DFT results

We ran the study of doping limits (r2SCAN, against HSE06's band edges) on tetragonal GaMg2CuS4 [I-42m] and found that its p-type doping limit relative to the valence band maximum is 0.74 eV and its n-type Fermi-level pinning position below the conduction band edge is 0.838 eV.